Computed values

At the DFT-PBEsol level, Ba3 Nb2 O9 Sn1 (space group Cmmm) shows a density of states within about 0.4 eV of the Fermi level of 0.243 states/eV per atom. According to LAK, Mo5 N7 W2 (space group P-6m2) ((0001) in-plane biaxial strain of +3%) has a density of states within about 0.4 eV of the Fermi level of 0.609 states/eV per atom. At the DFT-PBEsol level, Ag5 Cu1 Sn2 (space group Pm) (under uniaxial strain of +1% in the [010] direction) shows a density of states within about 0.4 eV of the Fermi level of 0.267 states/eV per atom, an energy relative to the unstrained cell of 0.560 meV/atom and a uniaxial stress, positive in tension of 0.803 GPa. According to revTPSS, C3 Hf1 Ta1 W1 (space group C2/c) has a density of states within about 0.4 eV of the Fermi level of 0.347 states/eV per atom.